DFT results

1. α-LiSiNO, (100) slab, thickness t = 10.4 Å: HSE06@PBE electron affinity χ 1.92 eV
2. ZnSiN₂ [R3m], (11-20) slab, thickness t = 6.2 Å: DFT (PBE) electron affinity χ 4.22 eV
3. SnSe2 [P6222], (10-11) surface, 10.1 Å film: hybrid DFT (HSE06) (remark: doubtful: the cells may differ in a second way, such as a distortion that only some of them made, so their differences needn't come from the stated change) electron affinity χ 5.28 eV; vs lab value: SnSe2 (P-3m1): electron affinity = 5.18 eV (n-type)
4. ordered Ga₀.₅Al₀.₅N [P3m1], (11-20) slab, thickness t = 6.3 Å: DFT (PBEsol) electron affinity χ 3.65 eV